Calculated properties

Formula & Space group & Case & Theory & Electron band mass [m₀] \\
\hline
Mo2SSe3 & P-3m1 & -0.75% biaxial strain in the (0001) plane & DFT-LDA & 0.54 \\
rhombohedral Pb$_{2}$HfTiO$_{6}$ & R3m & - & rev-vdW-DF2 & 1.21 \\